Calculated properties

Formula  Space group  Case  Functional  Calculated energy gap [eV]  expt.
Al2O3  R3m  +3% biaxial strain in the (0001) plane  N12-SX  6.0  unstrained Al2O3 (phase not stated): band gap 8.8 eV (direct)